DFT results

At the r²SCAN+rVV10//rev-vdW-DF2 level, CC(O)CHC(O)O_ads on rhodium (100) (remark: the same calculation in rev-vdW-DF2 missed its lab check) shows a formation energy relative to CH4(g), H2O(g) and H2(g) of 5.56 eV. At the HSE06 level, H_i in the interfacial region of HfSiO4 on Si(001) (0.6 Å into the Si from interface 1, the upper (001) face of Si against HfSiO4, bonded to 1 O at charge +1, bonded to 2 Hf at charge -1, Fermi level at the VBM of Si, against H2 molecules) (remark: one site in one model; its depth differs with its charge; not checked against measurements) shows a formation energy, charge state +1 of -0.38 eV and a formation energy, charge state -1 of 1.91 eV. According to RPBE//rev-vdW-DF2, NH2 adsorbed on Ru/Si-terminated CsCl-type RuSi(110) precovered with 10.3 Si per nm² (0.97 nm² cell) (remark: the same calculation in rev-vdW-DF2 missed its lab check on clean surfaces) has a formation energy relative to NH3(g) and H2(g) of -0.35 eV and a change in adsorption energy relative to the clean surface (positive = weaker binding) of -0.53 eV. At the HISS level, O_i point defect near the interface of a-Al2O3 on a-SiO2 (0.5 Å into the amorphous Al2O3 from interface 2, bonded to 1 O + 1 Si at charge +1, bonded to 1 Al + 1 Si at charge -2, Fermi level at the VBM of amorphous Al2O3, against O2 molecules) (remark: one site in one model; not converged with the cell's size; not checked against measurements) shows a formation energy, charge state +1 of -0.43 eV. At the r²SCAN+rVV10//rev-vdW-DF2 level, CCCHO_ads on iridium (100) (remark: the same calculation in rev-vdW-DF2 missed its lab check) shows a formation energy relative to CH4(g), H2O(g) and H2(g) of 3.90 eV. At the r²SCAN level, a single germanium vacancy near the boundary between SiO2 and (001) Si0.5Ge0.5 pseudomorphically strained to silicon (d = 6.4 Å into Si0.5Ge0.5, interface 1, 2 Ge + 2 Si neighbours bonded to the site, EF at VBM of Si0.5Ge0.5, Ge reference) (remark: one site in one model; the defect moves or rebonds away from this site; not checked against measurements) shows a formation energy, charge state -4 of 5.24 eV. According to r²SCAN+rVV10//rev-vdW-DF2, CH3CHCH2NCH3 adsorbate on Al/Cu-terminated θ-phase CuAl2(101) (remark: the same calculation in rev-vdW-DF2 missed its lab check; the surface itself rearranges) has a formation energy relative to CH4(g), NH3(g) and H2(g) of 3.00 eV. According to rev-vdW-DF2, CCHCC bound to the Si-terminated (210) face of HfSi (unit cell with b < c < a) (remark: this method missed its lab check) has a formation energy relative to CH4(g) and H2(g) of 5.86 eV. According to HSE06, interstitial H near the interface of amorphous SiO2 on β-Ga2O3(-201) (0.1 Å into the β-Ga2O3 from interface 2, bonded to 1 O at charge +1, bonded to 1 Ga at charge -1, Fermi level at the VBM of β-Ga2O3, against H2 molecules) (remark: one site in one model; its depth differs with its charge; not checked against measurements) has a formation energy, charge state -1 of 4.00 eV. According to r²SCAN+rVV10//rev-vdW-DF2, incoming N atom adsorbed on Ru(0001) with 5.9 CH3 per nm² already on the surface (cell cross-section 1.02 nm^2) (remark: the same calculation in rev-vdW-DF2 missed its lab check on clean surfaces) has a formation energy relative to NH3(g) and H2(g) of -0.08 eV and a change in adsorption energy relative to the clean surface (positive = weaker binding) of 0.30 eV. According to HISS, interstitial H near the interface of amorphous Al2O3 on SnO(001) (0.0 Å into the SnO from interface 1, bonded to 1 O at charge +1, bonded to 1 Sn at charge -1, Fermi level at the VBM of SnO, against H2 molecules) (remark: one site in one model; includes a wider rearrangement of the stack; the H stays a proton, with its electrons on the stack's own atoms; not checked against measurements) has a formation energy, charge state 0 of 1.16 eV. At the HISS level, interstitial oxygen close to the interface of a HfO2/SiO2 bilayer on (001)-oriented Si0.5Ge0.5 biaxially strained to the Si lattice constant (6.7 Å into the Si0.5Ge0.5 from interface 1, the upper (001) face of Si0.5Ge0.5 against SiO2, bonded to 2 Si at charge 0, Fermi level at the VBM of Si0.5Ge0.5, against O2 molecules) (remark: one site in one model; not converged with the cell's size; not checked against measurements) shows a formation energy, charge state 0 of -3.15 eV. According to HSE06, Al substituting for Hf near the a-HfO2/a-InGaZn4O7 interface (1.0 Å into the amorphous HfO2 from interface 1, at a site bonded to 5 O, Fermi level at the VBM of amorphous InGaZn4O7, against fcc Al and hcp Hf) (remark: one site in one model; not converged with the cell's size; a hybrid's energy for a metal is a doubtful reference; not checked against measurements) has a formation energy, charge state +1 of 1.78 eV. According to r²SCAN, Ga_Si near the SiO2/Al0.25Ga0.75N polar-face interfaces (2.3 Å into the amorphous SiO2 from interface 1, the metal face, (0001), of Al0.25Ga0.75N against SiO2, at a site bonded to 4 O, Fermi level at the VBM of Al0.25Ga0.75N, against α-Ga and Si) (remark: one site in one model; not checked against measurements) has a formation energy, charge state -1 of 5.20 eV. According to HSE06 (relaxed in HSE06), substitutional F at the O site in low-density amorphous InGaZnO4 (ρ = 5.53 g/cm³) (O position, pre-defect bond distances (Å): 1.82 (Zn), 1.90 (Ga), 2.21 (In), 2.49 (In), EC − EF = 0, ref. ½F2 and ½O2) (remark: a learned potential made the glass; not checked against measurements; one site in one model) has a formation energy of the defect in the +1 charge state of -0.01 eV. According to r²SCAN+rVV10//rev-vdW-DF2, AlHCl adsorbed on Al-terminated NiAl(100) (remark: the same calculation in rev-vdW-DF2 missed its lab check) has an E_form (ref. Al(s), HCl(g)) of -2.62 eV. At the optB88-vdW//rev-vdW-DF2 level, H* on Si-terminated NbSi2(10-12) with Cl preadsorbed at a coverage of 5.2 nm⁻² (cell cross-section 1.53 nm^2) (remark: the same calculation in rev-vdW-DF2 missed its lab check on clean surfaces) shows a formation energy E_f with respect to gaseous H2 of -0.20 eV and a change in adsorption energy relative to the clean surface (positive = weaker binding) of 0.23 eV. At the rev-vdW-DF2 level, Pt(CH2CHCH2)(CH2CHCH)_ads on platinum (111) (remark: this method missed its lab check) shows a ΔEf (vs. Pt(s), CH4(g), H2(g)) of 4.77 eV. According to HSE06, interstitial C near the interface of nitrided SiO2 on the polar faces of 4H-SiC (0.6 Å into the amorphous SiO2 from interface 2, the C face, (000-1), of 4H-SiC against nitrided SiO2, bonded to 2 C at charge +2, bonded to 1 C + 3 Si at charge -2, Fermi level at the VBM of 4H-SiC, against graphite) (remark: one site in one model; includes a wider rearrangement of the stack; the defect moves or rebonds away from this site; not converged with the cell's size; not checked against measurements) has a formation energy, charge state +1 of -0.37 eV. According to r²SCAN, F_i point defect near the interface of a-SiO2 on a-InGaZnO4 (1.7 Å into the amorphous InGaZnO4 from interface 2, bonded to 1 Ga + 1 Zn at charge +1, bonded to 1 In + 1 Zn at charge -1, Fermi level at the VBM of amorphous InGaZnO4, against F2 molecules) (remark: one site in one model; its depth differs with its charge; not checked against measurements) has a formation energy, charge state -1 of -1.31 eV. According to r²SCAN, O on As's site near the interface of Al2O3 on As-terminated In0.5Ga0.5As(001) (9.4 Å into the In0.5Ga0.5As from interface 2, the lower As-terminated (001) face of In0.5Ga0.5As against Al2O3, at a site bonded to 2 Ga + 2 In, Fermi level at the VBM of In0.5Ga0.5As, against O2 molecules and grey As) (remark: one site in one model; not checked against measurements) has a formation energy, charge state +1 of -1.07 eV, a formation energy, charge state 0 of -0.49 eV and a formation energy, charge state -1 of -0.14 eV. At the optB88-vdW//rev-vdW-DF2 level, the Ti(CH3)Cl2 adsorbate on the Si/Ti-terminated Ti5Si3(0001) facet (remark: the same calculation in rev-vdW-DF2 missed its lab check; the program warned about an electronic state) shows a formation energy referenced to solid Ti and gas-phase CH4, HCl and H2 of -4.98 eV. At the r²SCAN level, an O vacancy holding one H in amorphous In-W oxide (In:W = 14:1) (mean over sites, Fermi level at the conduction band minimum, against ½O2 and ½H2) (remark: a learned potential made the glass; not checked against measurements; single trapped electrons weren't searched, and may be lower in hybrids; some of its traps are shallow in r2SCAN, and may ionise in a larger cell; at some sites another trap is over 1 eV lower) shows a formation energy of the defect in the -1 charge state of 5.44 eV. At the HSE06 level, an Al vacancy near the interface of pseudomorphic Al0.25Ga0.75N on GaN(0001) (3.5 Å into the Al0.25Ga0.75N from interface 2, the N face, (000-1), of GaN against Al0.25Ga0.75N, at a site bonded to 4 N, Fermi level at the VBM of GaN, against fcc Al) (remark: one site in one model; a hybrid's energy for a metal is a doubtful reference; not checked against measurements) shows a formation energy, charge state 0 of 9.72 eV, a formation energy, charge state -1 of 11.09 eV, a formation energy, charge state -2 of 12.85 eV and a formation energy, charge state -3 of 15.01 eV.